First-principles data

At the r²SCAN level, B_Si at the Σ5 (210)[001] STGB in diamond-cubic Si (substituting on the most open Si site, charge -1, one solute atom per 0.99 nm²) (remark: not checked against measurements; no finite-size charge correction) shows a segregation energy from a substitutional site in bulk Si (negative if bound) of 0.16 eV.